Relaxed structures from a DFT study of the step O-H* + SiMe3(OEt) → O-SiMe2(OEt)* + CH4 on α-cristobalite SiO2(101) with 4.9 single silanols per nm²

They can include metastable forms, forms that only their symmetry keeps from distorting, and reference structures, such as a clean host or a free molecule. Many lattices were held, and may come from another functional. Learned potentials proposed many of the starting structures, and made any amorphous part.

A slab (4 C, 26 H, 65 O and 33 Si atoms), relaxed in r2SCAN+rVV10 with the first 40 atoms held:
128
Lattice="12.8567 0 0 -2.0524 12.6918 0 0 0 22" pbc="T T F"
H 7.08 2.814 4.75
H 3.353 5.987 4.75
H -0.375 9.16 4.75
H 8.755 12.333 4.75
H 1.73 0.184 5.224
H 10.859 3.357 5.224
H 7.132 6.53 5.224
H 3.405 9.703 5.224
O 5.86 1.102 6.082
Si 6.589 2.542 6.105
O 2.133 4.275 6.082
Si 2.862 5.715 6.105
O 11.262 7.448 6.082
Si -0.866 8.888 6.105
O 7.535 10.621 6.082
Si 8.264 12.061 6.105
O 9.267 0.518 6.524
O 5.539 3.691 6.524
O 1.812 6.864 6.524
O 10.941 10.037 6.524
Si 2.254 0.295 6.593
O 0 2.816 6.648
Si 11.383 3.467 6.593
O 9.129 5.989 6.648
Si 7.656 6.64 6.593
O 5.402 9.162 6.648
Si 3.929 9.813 6.593
O 1.675 12.335 6.648
O 2.383 1.84 7.04
O 11.512 5.013 7.04
O 7.785 8.186 7.04
O 4.058 11.358 7.04
Si 5.232 0.017 7.095
Si 1.505 3.19 7.095
Si 10.634 6.363 7.095
Si 6.907 9.536 7.095
O 7.806 2.577 7.164
O 4.078 5.75 7.164
O 0.351 8.923 7.164
O 9.481 12.096 7.164
Si 9.109 1.722 7.598
O 10.41 2.678 7.615
Si 5.377 4.892 7.607
O 6.681 5.847 7.617
Si 1.645 8.065 7.596
O 2.954 9.015 7.62
Si 10.781 11.239 7.6
O -0.771 12.193 7.617
O 5.274 0.632 8.586
O 1.556 3.84 8.569
O 10.662 7.01 8.572
O 6.911 10.132 8.599
O 8.94 1.147 9.097
O 5.182 4.325 9.109
O 1.385 7.485 9.08
O 10.577 10.673 9.098
O 0.145 2.117 9.943
Si 4.636 0.362 10.039
Si 0.897 3.55 10.005
O 9.192 5.351 9.968
Si 9.999 6.755 10.017
O 1.814 11.629 10.025
O 5.47 8.51 10.103
Si 6.295 9.904 10.076
O 3.595 1.556 10.366
O -0.156 4.721 10.352
O 8.998 7.965 10.379
O 5.307 11.139 10.423
Si 9.449 1.386 10.616
Si 5.671 4.507 10.645
Si 1.92 7.627 10.596
Si -1.753 10.859 10.619
O 3.387 6.973 10.71
O -0.285 10.211 10.787
O 10.916 0.757 10.857
O 7.149 3.89 10.851
O 9.569 2.954 10.98
O 2.076 9.177 11.044
O -1.609 12.42 11.022
Si 12.467 1.108 11.1
O 2.053 3.565 11.138
Si 8.686 4.303 11.102
O 5.776 6.064 11.069
O 11.168 6.726 11.135
Si 4.885 7.41 11.147
Si 1.252 10.57 11.122
O 5.796 0.405 11.165
O 7.477 9.916 11.178
Si 3.369 2.693 11.498
Si -0.381 5.849 11.494
Si 8.817 9.081 11.546
Si 5.105 12.298 11.534
O 8.399 0.636 11.581
O 4.639 3.689 11.591
O 0.898 6.838 11.574
O 10.068 10.104 11.595
O -0.17 1.829 12.551
O 8.852 4.98 12.574
O 1.438 11.222 12.602
O 4.962 7.951 12.67
H 0.737 1.794 12.89
O 3.022 1.962 12.918
O -0.702 5.125 12.918
H 9.757 5.063 12.905
H 3.344 1.057 13.016
H -0.45 4.196 12.993
H 8.327 7.511 13.05
O 8.707 8.394 13.007
H 4.36 8.656 12.967
O 4.959 11.653 12.991
H 2.084 10.748 13.165
H 2.398 7.419 13.803
H 1.086 8.599 13.981
O 3.422 9.895 14.073
Si 4.587 11.05 14.444
C 1.892 8.082 14.507
H 6.458 9.467 14.525
H 4.97 0.074 15.026
C 2.861 9.062 15.117
C 6.066 10.242 15.191
H 1.444 7.465 15.29
H 6.86 10.979 15.342
C 3.816 12.36 15.499
H 3.68 8.536 15.622
H 6.566 0.497 15.65
H 2.361 9.707 15.85
H 5.849 9.787 16.162
H 3.536 11.982 16.487

A slab (4 C, 26 H, 65 O and 33 Si atoms), relaxed in rev-vdW-DF2 with the first 40 atoms held:
128
Lattice="12.8567 0 0 -2.0524 12.6918 0 0 0 22" pbc="T T F"
H 7.08 2.814 4.75
H 3.353 5.987 4.75
H -0.375 9.16 4.75
H 8.755 12.333 4.75
H 1.73 0.184 5.224
H 10.859 3.357 5.224
H 7.132 6.53 5.224
H 3.405 9.703 5.224
O 5.86 1.102 6.082
Si 6.589 2.542 6.105
O 2.133 4.275 6.082
Si 2.862 5.715 6.105
O 11.262 7.448 6.082
Si -0.866 8.888 6.105
O 7.535 10.621 6.082
Si 8.264 12.061 6.105
O 9.267 0.518 6.524
O 5.539 3.691 6.524
O 1.812 6.864 6.524
O 10.941 10.037 6.524
Si 2.254 0.295 6.593
O 0 2.816 6.648
Si 11.383 3.467 6.593
O 9.129 5.989 6.648
Si 7.656 6.64 6.593
O 5.402 9.162 6.648
Si 3.929 9.813 6.593
O 1.675 12.335 6.648
O 2.383 1.84 7.04
O 11.512 5.013 7.04
O 7.785 8.186 7.04
O 4.058 11.358 7.04
Si 5.232 0.017 7.095
Si 1.505 3.19 7.095
Si 10.634 6.363 7.095
Si 6.907 9.536 7.095
O 7.806 2.577 7.164
O 4.078 5.75 7.164
O 0.351 8.923 7.164
O 9.481 12.096 7.164
Si 9.11 1.717 7.62
O 10.419 2.679 7.646
Si 5.378 4.887 7.629
O 6.69 5.848 7.648
Si 1.646 8.06 7.618
Si 10.781 11.234 7.623
O -0.762 12.193 7.647
O 2.963 9.015 7.651
O 5.276 0.639 8.599
O 1.558 3.849 8.58
O 10.663 7.021 8.583
O 6.914 10.141 8.612
O 8.927 1.131 9.127
O 5.17 4.308 9.14
O 1.364 7.47 9.108
O 10.56 10.659 9.128
O 0.144 2.102 9.963
Si 0.885 3.554 10.022
O 9.194 5.337 9.99
Si 9.991 6.761 10.035
O 1.811 11.612 10.047
Si 4.625 0.364 10.058
O 5.471 8.496 10.124
Si 6.287 9.909 10.097
O 3.56 1.557 10.378
O -0.192 4.723 10.361
O 8.965 7.967 10.394
O 5.273 11.143 10.435
Si 1.926 7.599 10.63
Si 9.458 1.364 10.653
Si 5.678 4.486 10.686
O 3.396 6.918 10.719
Si -1.747 10.835 10.656
O -0.279 10.153 10.809
O 10.925 0.701 10.887
O 7.159 3.842 10.883
O 9.612 2.94 11.027
Si 12.48 1.088 11.141
Si 8.7 4.285 11.144
O 5.812 6.05 11.12
O 2.114 9.155 11.091
O -1.565 12.403 11.069
O 5.779 0.43 11.209
O 2.041 3.595 11.175
O 11.161 6.76 11.172
Si 4.889 7.392 11.185
O 7.464 9.946 11.222
Si 1.26 10.547 11.161
Si 3.348 2.688 11.536
Si -0.402 5.843 11.531
O 8.4 0.627 11.641
O 0.905 6.815 11.635
Si 8.797 9.075 11.59
Si 5.086 12.295 11.576
O 4.641 3.671 11.652
O 10.069 10.092 11.656
O -0.169 1.826 12.601
O 8.861 4.976 12.626
O 4.939 7.935 12.72
O 1.429 11.212 12.651
H 0.749 1.788 12.944
O 2.969 1.939 12.956
H -0.487 4.163 13.027
H 9.777 5.023 12.968
O -0.759 5.099 12.954
H 4.32 8.639 13.02
O 4.931 11.626 13.033
H 3.299 1.024 13.053
H 8.364 7.441 13.071
O 8.664 8.368 13.054
H 2.075 10.73 13.23
H 2.352 7.379 13.957
H 1.033 8.574 14.122
O 3.394 9.879 14.164
Si 4.582 11.044 14.515
H 6.481 9.463 14.576
C 1.853 8.068 14.655
H 4.975 0.103 15.098
C 2.832 9.066 15.233
C 6.081 10.238 15.25
H 6.872 10.991 15.401
H 1.411 7.467 15.465
C 3.827 12.378 15.571
H 6.595 0.512 15.713
H 3.658 8.545 15.751
H 2.333 9.733 15.96
H 5.87 9.777 16.229
H 3.548 12.004 16.57

A slab (4 C, 26 H, 65 O and 33 Si atoms), relaxed in PBEsol with the first 40 atoms held:
128
Lattice="12.8567 0 0 -2.0524 12.6918 0 0 0 22" pbc="T T F"
H 7.08 2.814 4.75
H 3.353 5.987 4.75
H -0.375 9.16 4.75
H 8.755 12.333 4.75
H 1.73 0.184 5.224
H 10.859 3.357 5.224
H 7.132 6.53 5.224
H 3.405 9.703 5.224
O 5.86 1.102 6.082
Si 6.589 2.542 6.105
O 2.133 4.275 6.082
Si 2.862 5.715 6.105
O 11.262 7.448 6.082
Si -0.866 8.888 6.105
O 7.535 10.621 6.082
Si 8.264 12.061 6.105
O 9.267 0.518 6.524
O 5.539 3.691 6.524
O 1.812 6.864 6.524
O 10.941 10.037 6.524
Si 2.254 0.295 6.593
O 0 2.816 6.648
Si 11.383 3.467 6.593
O 9.129 5.989 6.648
Si 7.656 6.64 6.593
O 5.402 9.162 6.648
Si 3.929 9.813 6.593
O 1.675 12.335 6.648
O 2.383 1.84 7.04
O 11.512 5.013 7.04
O 7.785 8.186 7.04
O 4.058 11.358 7.04
Si 5.232 0.017 7.095
Si 1.505 3.19 7.095
Si 10.634 6.363 7.095
Si 6.907 9.536 7.095
O 7.806 2.577 7.164
O 4.078 5.75 7.164
O 0.351 8.923 7.164
O 9.481 12.096 7.164
Si 9.112 1.721 7.615
O 10.417 2.68 7.635
Si 5.38 4.891 7.626
O 6.688 5.849 7.635
Si 1.646 8.062 7.613
O 2.961 9.014 7.64
Si 10.783 11.237 7.618
O -0.763 12.193 7.636
O 5.269 0.621 8.602
O 1.563 3.845 8.575
O 10.674 7.013 8.579
O 6.9 10.116 8.619
O 8.946 1.16 9.131
O 5.196 4.34 9.149
O 1.359 7.493 9.107
O 10.574 10.689 9.132
O 0.146 2.105 9.952
Si 0.89 3.55 10.012
O 9.162 5.361 9.97
Si 9.99 6.762 10.022
Si 4.633 0.355 10.067
Si 6.29 9.907 10.112
O 1.814 11.612 10.076
O 5.442 8.52 10.171
O -0.184 4.72 10.341
O 3.578 1.553 10.385
O 8.991 7.986 10.366
O 5.31 11.162 10.451
Si 1.892 7.616 10.636
Si 9.446 1.413 10.662
Si 5.658 4.526 10.706
O 3.362 6.95 10.732
Si 11.091 10.869 10.668
O -0.297 10.212 10.85
O 10.914 0.782 10.939
O 9.572 2.985 11.035
O 7.143 3.92 10.957
O 2.06 9.161 11.12
O -1.614 12.43 11.1
O 5.791 0.427 11.206
Si 12.476 1.135 11.158
O 2.044 3.593 11.156
Si 8.691 4.344 11.158
O 5.751 6.081 11.162
O 11.15 6.737 11.162
Si 4.84 7.426 11.224
O 7.472 9.929 11.226
Si 1.245 10.569 11.197
Si 3.346 2.69 11.525
Si -0.413 5.824 11.514
O 8.393 0.666 11.64
O 4.628 3.678 11.647
O 0.878 6.81 11.629
Si 8.807 9.065 11.578
Si 5.103 12.313 11.58
O 10.055 10.105 11.651
O -0.121 1.902 12.591
O 8.94 5.062 12.613
O 1.438 11.226 12.681
O 4.861 7.962 12.756
H 0.821 1.882 12.882
O 2.938 1.952 12.941
O -0.787 5.056 12.916
H 9.881 5.065 12.9
H 3.253 1.031 13.033
H -0.524 4.111 12.956
H 8.56 7.351 12.998
O 8.667 8.323 13.018
H 4.254 8.683 13.048
O 4.953 11.666 13.046
H 2.111 10.755 13.247
H 2.254 7.492 14.015
H 0.979 8.73 14.229
O 3.386 9.946 14.17
H 6.448 9.414 14.522
Si 4.616 11.067 14.519
C 1.806 8.201 14.73
H 5.086 0.171 15.164
C 6.088 10.195 15.215
C 2.835 9.166 15.258
H 6.91 10.915 15.368
H 1.379 7.617 15.562
C 3.925 12.396 15.615
H 6.729 0.497 15.77
H 3.661 8.623 15.756
H 2.385 9.857 15.998
H 5.872 9.727 16.191
H 3.644 12.006 16.609
